Computed values

* a shorted capacitor of polar (Pca21) Hf0.5Zr0.5O2 (111) between Ru(0001) electrodes, 6 cation planes thick, ordered alloy, hcp Ru strained to fit the film, abrupt single-domain model, polarization counted from cubic fluorite, with Mo in place of the metal of the electrode's first plane at its top interface, polarized away from the top interface, at the interface that the polarization points toward: r2SCAN+rVV10 (remark: not checked against measurements) areal density of Hf(film)–Ru(electrode) contacts 13.3 per nm², shortest contact distance between film Hf and electrode Ru atoms 2.94 Å, average Hf(film)–Ru(electrode) contact distance 3.25 Å